Calculated properties

Crystal & Case & Functional & Remark & Clamped static relative permittivity perpendicular to the c axis & κ_33 (static, fixed strain) \\
\hline
wurtzite GaN alloyed with Ca and Ge at 8.33% and 8.33% of the cation sites, respectively & relaxed lattice parameters and positions (zero stress), one Ga40Ca4Ge4N48 SQS, no configurational averaging & hybrid DFT (HSE06) & not checked against measurements & 9.74 & 10.76 \\
wurtzite AlN alloyed with Mg and Ti at 16.7% and 16.7% of the cation sites, respectively & (0001) layer biaxially strained by -1%, one Al32Mg8Ti8N48 quasirandom cell, no configurational averaging & DFT-LDA & not checked against measurements & 9.63 & 11.87 \\
wurtzite GaN alloyed with Y at 33.3% of the cation sites & (0001) layer biaxially strained by +1%, one Ga32Y16N48 quasirandom cell, no configurational averaging & DFT (r2SCAN) & not checked against measurements & 11.93 & 16.00 \\
wurtzite GaN with La on 8.33% of the cation sites & (0001) film at +1% biaxial strain, one quasi-random Ga44La4N48 cell & DFT-LDA & not checked against measurements & 11.67 & 12.88 \\
wurtzite AlN alloyed with Mg and Mo at 6.25% and 2.08% of the cation sites, respectively & relaxed lattice parameters and positions (zero stress), one Al44Mg3MoN48 SQS, no configurational averaging & DFT (PBEsol) & - & 8.81 & 10.95 \\
Zn-doped wurtzite Al0.67Sc0.33N with 12.5% cation substitution and compensating N vacancies on 4.17% of N sites & relaxed lattice parameters and positions (zero stress), one Al26Sc16Zn6N46 SQS, no configurational averaging & hybrid DFT (HSE06) & - & 9.76 & 14.26 \\
wurtzite AlN alloyed with Ca and Si at 4.17% and 4.17% of the cation sites, respectively & relaxed lattice parameters and positions (zero stress), one Al44Ca2Si2N48 SQS, no configurational averaging & DFT (PBEsol) & - & 8.53 & 10.12 \\
wurtzite AlN with Mg on 16.7% of the cation sites and Ta on 8.33% of the cation sites & (0001) film at +1% biaxial strain, one quasi-random Al36Mg8Ta4N48 cell & r²SCAN+rVV10 & not checked against measurements & 8.64 & 10.68 \\